Simulation summary

formula & case & method & smallest Wiberg index between cadmium and a coordinated carboxyl oxygen & highest WBI among the bonds from Cd to the ligand's carboxyl O atoms & Wiberg bond index (WBI) of the Cd–water bond \\
\hline
aqueous [Cd(C2H3O2)2(H2O)3] complex & distorted octahedral, singlet, ligand bound by 3 carboxyl O; ligand, in any protonation state: acetate & ωB97M-V/SMD//B3LYP-D4 with no outer waters & 0.12 & 0.15 & 0.09 \\